Simulation summary

polar orthorhombic HfO2 (space group 29) with cation-site Y at 6.25% and compensating O vacancies on 1.56% of the O sublattice, (111) film at -1% biaxial strain, one quasi-random Hf30Y2O63 cell, uniform polarization reversal with oxygen crossing the cation planes, through Pbcm by r²SCAN+rVV10 (remark: this method missed its lab check; real films switch at far lower fields) -> intrinsic coercive field for forward switching, from the steepest slope of the energy path 18.3 MV/cm, intrinsic coercive field from max. dE/dP along the path, backward switching 17.5 MV/cm
hexagonal La2O3 [P-3m1], vacancy of O next to interstitial H, charge -3, spin 1, on the O site with 4 La at a mean 2.39 Å, about C3v symmetry, nucleus: La with 7 O at 2.36 to 2.87 Å and 1 H at 2.38 Å, 3.76 Å from the atom with the most spin by DD-PBE0 on HSE06 geometries (remark: hardly checked against measurements for such a metal; not fully relaxed; the orbital term is left out, and may be large; the isotropic part lacks core polarization) -> isotropic part of the ¹³⁹La hyperfine tensor -7.99 MHz, anisotropic HF constant b of ¹³⁹La (defined by A∥ = a + 2b) -0.35 MHz
3C-SiC, Sc dopant on a Si site, in its lowest form at each charge by hybrid DFT (HSE06) (remark: not checked against measurements) -> ε(0/-1) − E_VBM at ΔV/V = -1.5% (hydrostatic) 0.583 eV, ε(0/-1) − E_VBM at ΔV/V = +1.5% (hydrostatic) 0.552 eV, (0/-1) transition level above the valence band maximum under -2% biaxial (001) in-plane strain, for the lowest-energy orientation 0.522 eV, (0/-1) transition level above the valence band maximum under +2% biaxial (001) in-plane strain, for the lowest-energy orientation 0.402 eV, (0/-1) charge transition level above the VBM at -1% strain under uniaxial stress along [110], most favorable defect orientation 0.510 eV, (0/-1) charge transition level above the VBM at +1% strain under uniaxial stress along [110], most favorable defect orientation 0.522 eV
zinc-blende Si0.5Ge0.5 [F-43m], pair made of a Ga dopant on a Si site and a Ge vacancy defect, an ordered alloy, net spin 0 μB at charge +1 and 1 μB at charge 0 by hybrid DFT (HSE06) (remark: the same atoms are lower as another defect; the carrier changes its orbital on the way; such barriers missed their lab check, and real ones can be far lower) -> electron capture barrier from Marcus theory (initial charge state +1) 1.59 eV, classical hole-capture energy barrier from the crossing of the configuration-coordinate curves, initial charge 0 0.01 eV, nonradiative hole capture barrier in the Marcus approximation, charge state 0 before capture 0.01 eV
monoclinic ZrO2 [P21/c], C on O's site next to Nb on Zr's site, charge 0, spin 1/2, on the O site with 4 Zr at a mean 2.21 Å, about C1 symmetry, nucleus: Nb with 6 O at 1.94 to 2.33 Å and 1 C at 2.01 Å, part of the defect, 2.01 Å from the atom with the most spin by hybrid DFT (HSE06) (remark: this charge is never the stable one) -> Voronoi spin population of the atom -0.015 electrons, l = 0 projected spin population in the atom's PAW sphere -0.001 electrons, site-projected net spin of p character (PAW sphere) -0.001 electrons, d-orbital spin population in the atom's PAW sphere -0.020 electrons
the aqueous cleavage of the Si-N bond of SiF3-N(SiH3)2 (a cluster model of silicon nitride) by H3PO4 with H3O⁺, 3 further explicit waters, etchant at 1 mol/L, its parts already together, associative path by ωB97M-V/C-PCM//B3LYP-D4 (remark: this method missed its lab check; the change with temperature is unreliable; ωB97M-V's Si-N barriers are far below those from measured etch rates) -> decadic logarithm of the Eyring–Polanyi rate per bond in s⁻¹ at 80 °C with the pre-formed etchant complex at 1 mol dm⁻³ 3.1, decadic logarithm of the Eyring–Polanyi rate per bond in s⁻¹ at 160 °C with the pre-formed etchant complex at 1 mol dm⁻³ 2.9
Ge(100)-(2×1):Cl with one Cl per dimer atom, etch step (*Ge)2GeCl2 + HF(g) → (*Ge)GeCl2F + *GeH (HF breaking the Ge-Ge back bond; once the site has reacted with 1 Cl2), 1.28 nm² cell by r²SCAN+rVV10 (remark: includes the strain of a crowded layer) -> length of the newly formed Ge–F bond in the product 1.78 Å, length of the newly formed Ge–H bond in the product 1.54 Å
beta-Ga2O3, pair made of a Ti dopant on a Ga site and an interstitial H atom, charge +1, at a 6-fold site of Ga, C1 symmetry, atom: the defect's H, with 1 O as neighbours by DFT (r2SCAN) -> Einstein frequency along the stiffest axis (all other atoms fixed) 3282 1/cm, middle principal Einstein frequency of the atom with the rest of the lattice held fixed 1103 1/cm, single-atom vibrational frequency in the softest direction with all other atoms frozen 668 1/cm
Ga-Zn-O in the amorphous phase (Ga:Zn at. ratio 1:1), O atom (bonded to 1 Ga and 3 Zn; 3.60 Å from the defect) at an O vacancy (charge 0; the missing O was bonded to 2 Ga and 1 Zn; nearest metals Ga at 1.2 Å, Ga at 1.7 Å, Zn at 2.7 Å, Ga at 3.1 Å and Zn at 3.3 Å) by DFT (r2SCAN) (remark: not checked against measurements; a learned potential made the glass; with the core hole its sign may differ) -> initial-state oxygen 1s core-electron binding energy minus its mean value in the film without defects 0.19 eV, change in the atom's initial-state O 1s binding energy on introducing the defect 0.12 eV
AlN, K dopant on an Al site, net spin 0 μB at charge +2 and 1 μB at charge +1 by HISS (remark: the spin is unsure; may be a broken-symmetry spin state) -> mass-weighted atomic displacement between the relaxed +2 and +1 charge states 1.24 amu^½ Å, largest atomic displacement between the +2 and +1 charge states 0.10 Å
near-interface C_Si in the Si4O5N2/Si(001) system, 3.5 Å into the Si from interface 1 by hybrid DFT (HSE06) (remark: one site in one model; shallow levels aren't counted) -> thermodynamically stable charge state across the entire band gap of Si 0.00 e
gas-phase formation of Sn(SiHCl2)Cl and HCl from SnCl2 and SiH2Cl2 by silylation by r²SCAN-D4//ωB97X-D3(BJ) (remark: not checked against measurements; the saddle lies below the separated products) -> enthalpy barrier at 298 K with respect to the free reactants on the singlet potential energy surface 114.0 kJ/mol
Ga-Zn-O in the amorphous phase (Ga:Zn at. ratio 5:1), O atom (bonded to 2 Ga and 1 Zn; 3.83 Å from the defect) at interstitial H (charge -1; as a hydroxyl; nearest metals Ga at 2.4 Å, Ga at 2.5 Å, Ga at 2.6 Å, Ga at 3.1 Å and Ga at 3.2 Å) by DFT (r2SCAN) (remark: such values missed their lab check; a learned potential made the glass; metals trap two of the electrons; includes a lasting rearrangement of the glass) -> ¹⁷O quadrupole coupling C_Q (eQV_zz/h) 5.77 MHz, asymmetry parameter of the nuclear quadrupole interaction 0.51
*CHNH2 → *CHNH + *H on NiAl(100) (Al-terminated) by harmonic transition-state theory on r²SCAN+rVV10//rev-vdW-DF2 (remark: the same calculation in rev-vdW-DF2 missed its lab check on barriers) -> log10 of the rate constant of the forward reaction in s⁻¹ at 200 °C 4.3, log10 of the rate constant of the forward reaction in s⁻¹ at 300 °C 5.8, log10 of the rate constant of the forward reaction in s⁻¹ at 400 °C 7.0, base-10 logarithm of the per-site reverse rate constant in s⁻¹ at 300 °C and unit coverages -4.0
interstitial H near the GeO2/Ge(111) interface, 2.2 Å into the amorphous GeO2 from interface 1, bonded to 1 O at charge +1, bonded to 1 O at charge -1, Fermi level at the VBM of Ge, against H2 molecules by DFT (r2SCAN) (remark: one site in one model; the H stays a proton, with its electrons on the stack's own atoms; not checked against measurements) -> formation energy, charge state 0 0.52 eV
Ru [P63/mmc], C-P pair (interstitial C and P on Ru's site), 96-site supercell by DFT (r2SCAN) (remark: not checked against measurements; the interaction reaches far, so further shells and periodic images may matter; only an order of magnitude, with no vibrational entropy) -> common logarithm of the equilibrium pair formation constant at 100 °C (pairs over the product of unbound solutes, each normalised per host atom, at infinite dilution) 6.1, common logarithm of the equilibrium pair formation constant at 400 °C (pairs over the product of unbound solutes, each normalised per host atom, at infinite dilution) 3.7
Cl/Pd(100) with 19.8 Cl atoms nm⁻² adsorbed on the originally clean surface, reaction HCl(g) → Cl(surface) + 1/2 H2(g), 1.21 nm² cell by RPBE//r²SCAN+rVV10 (remark: r2SCAN+rVV10 missed its lab check; a rebuilt layer, which a real surface needn't reach; its electronic state is in doubt; r2SCAN+rVV10's magnetism here may be an artefact) -> coverage-averaged reaction energy, 0 → this coverage 0.18 eV
Ga-Zn-O in the amorphous phase (Ga:Zn at. ratio 2:1), Ga atom (neighbours O at 1.80, 1.84, 1.85 and 1.89 Å; nearest metal Ga at 2.95 Å; 4.45 Å from the defect) at an O vacancy (charge +1; the missing O was bonded to 2 Ga and 1 Zn; nearest metals Ga at 1.6 Å, Zn at 1.8 Å, Ga at 3.1 Å, Zn at 3.3 Å and Ga at 3.5 Å) by LAK on r²SCAN geometries (remark: a learned potential made the glass; this form is never the stable one in HSE06) -> site-projected s spin magnetisation (PAW sphere) 0.004 electrons, spin-up minus spin-down p occupancy of the atom's PAW sphere 0.004 electrons, d-orbital spin population in the atom's PAW sphere 0.001 electrons
one Cl atom on suspended monolayer h-BN containing a six-atom single-ring pore edged by 6 atoms, each terminated with one H by rev-vdW-DF2 on r²SCAN+rVV10 geometries (remark: r2SCAN+rVV10 missed the one such barrier measured; partly strain, at r2SCAN+rVV10's lattice constant) -> energy barrier from its landing spot through the sheet to the opposite side 0.72 eV, energy at the permeation saddle point (free-atom limit taken as zero) -0.19 eV, relative energy at the transition state for passing through the sheet (reference ½ Cl2) 1.23 eV, energy at the transition state for passing through, with respect to adsorption on the pristine sheet 0.56 eV
gaseous CoCp(CO)(OH2), name: aqua(carbonyl)(cyclopentadienyl)cobalt by binary-encounter-Bethe (BEB) theory on Hartree-Fock orbitals with an ωB97M-V threshold (remark: not checked against measurements; its ionization threshold is unsure; a ground state's spin is unsure) -> total cross section for ionization by electron impact at 50 eV 17.0 Å², total cross section for ionization by electron impact at 70 eV 18.4 Å², total cross section for ionization by electron impact at 100 eV 18.4 Å², total cross section for ionization by electron impact at 200 eV 15.4 Å², total cross section for ionization by electron impact at 500 eV 9.52 Å², total cross section for ionization by electron impact at 1000 eV 5.92 Å²
hydrogen-covered Si0.75Ge0.25 (001) surface with 2×1 periodicity, apart from the reaction site, reaction Ge2H6(g) → GeH3* + GeH3* (dissociative adsorption) at the two atoms of one dimer (bare Si and bare Si), 2.41 nm² cell by r²SCAN+rVV10 (remark: one random arrangement of the alloy; other bonds change too; the product isn't quite the equation's) -> change in the product's energy relative to the separated reactants on including ZPE -0.03 eV
Ca,W co-doped antipolar orthorhombic Pbca HfO2 with 6.25% Ca and 6.25% W on the cation sites, stress-free, one quasi-random Hf28Ca2W2O64 cell by DFT-LDA (remark: not checked against measurements) -> energy referenced to the polar Pca21 structure -16.9 meV per formula unit
α-cristobalite SiO2(101) slab bearing 4.9 single silanols (≡Si-OH) per square nanometer of surface, band of the antisymmetric C-H stretch of CH3 bonded to N (the 2nd highest in wavenumber of 3 such; 3 modes per cell) at the reacting site after the step Hf-O-H* + SiH(NMe2)3 → Hf-O-SiH(NMe2)2* + HNMe2 (earlier: HfCl4 binds at O-H and loses Cl as HCl, then H2O replaces the grafted group's Cl with OH, releasing HCl (three times)), 1.6 nm² cell by DFT (PBEsol) (remark: not checked against measurements; the product may have lower forms) -> out-of-plane IR intensity per cell 33 km/mol
2-atom iron nucleus on the clean TaC(100) surface, lowest flat-lying form by r²SCAN+rVV10 -> shortest Fe-Fe distance in the cluster 2.51 Å, shortest interatomic distance to C in the surface 1.86 Å, Bader charge transfer from the cluster to the support (positive when the cluster loses electrons) 0.26 e, μ_spin(cluster), Hirshfeld 6.4 μ_B, adhesion energy of the cluster to the support, without cluster relaxation energy (positive = attractive) 5.43 eV
amorphous Si30B8O72 (borosilicate glass, 4 B : 15 Si), one He atom, at one cell's lowest site, centred 2.92 Å from the nearest atom of the undisturbed glass, closest contact He to O 2.93 Å by rev-vdW-DF2 on r²SCAN+rVV10 geometries (remark: not checked against measurements; the glass is a bond-switching model) -> energy of solution from the gas phase (negative if energetically favourable) -0.04 eV
second transition state in the aqueous cleavage of the Si-O bond of SiF3-OSiH3 (a cluster model of SiO2) by water (helped by acetic acid), 3 further explicit waters, etchant at 1 mol/L, associative path; at this point: Si-O forms by ωB97M-V/SMD//B3LYP-D4 -> Wiberg bond index (WBI) for the Si-O bond to the departing group 0.69, intrinsic atomic orbital partial charge on the central silicon atom 2.01 e, q_IAO(leaving O) -1.03 e, forming-bond Si–O Wiberg index 0.06
bare (111)-oriented gold surface, ordered monolayer of the phosphonic acid C12H24F3O3P (R-PO(OH)2 → RPO3H* + ½ H2, R = 12,12,12-trifluorododecyl) by BEEF-vdW on rev-vdW-DF2 geometries (remark: not checked against measurements; without the herringbone reconstruction; a small difference, which magnifies errors) -> ΔE per added molecule (3.43 → 3.92 molecules/nm², ΔE < 0 favorable) -0.4 eV, ΔE per added molecule (3.92 → 4.58 molecules/nm², ΔE < 0 favorable) -0.4 eV
polar orthorhombic (Pca21) ZrO2 with Ca on 6.25% of the cation sites and Nb on 12.5% of the cation sites, stress-free, one quasi-random Zr26Nb4Ca2O64 cell by HSE06 on r²SCAN+rVV10 geometries (remark: not checked against measurements) -> calculated band gap (counting any defect levels) 4.60 eV
isolated Ir adatom on Al(111) under 1.5% biaxial tensile strain by DFT (PBEsol) (remark: the same calculation in r2SCAN+rVV10 missed its lab check on metal adatoms; the adatom is metastable, as it's lower once it enters or rearranges the surface; it's partly embedded in the top layer) -> adatom adsorption energy E_ads (gas-phase atom as zero, negative if bound) -7.888 eV
bixbyite In2O3 [Ia-3], Zn dopant on an In site, C2-symmetric In site, charge +3, 2 unpaired electrons, no free-carrier scattering by r²SCAN + T-matrix and Boltzmann transport (remark: this method missed its lab check on dopants that give free carriers; the defect's scattering is probably a little low; leaves out scattering by the defect's spin or reorientation; rough, as an atom is too loosely held to be harmonic; sensitive to a small gap between the defect's levels) -> threshold defect concentration (10% decrease in lattice thermal conductivity κ_lat, 300 K) 8.1e+18 per cm³, threshold defect concentration (50% decrease in lattice thermal conductivity κ_lat, 300 K) 1.8e+20 per cm³
isolated slab with 8 metal-atom layers built from bulk ferroelectric Pca21 Hf0.5Zr0.5O2 in the (011) orientation, polar axis c, Hf and Zr in alternate planes, with 3 × (O added as a peroxide) on each face per 37 Å² cell by r²SCAN+rVV10 (remark: not checked against measurements) -> cation sublattice layer spacing L7–L8 (L1 at the positive face of the polarization P) 1.645 Å
pre-reaction complex of the gas-phase ligand exchange TaH2F3 + BH3 → TaH3F2 + BH2F, singlet by ωB97X-D3(BJ) -> Mayer bond order of the extra hydrogen–boron bond connecting the two reactant fragments 0.64, Σq_Hirshfeld (atoms of reactant 1) 0.08 e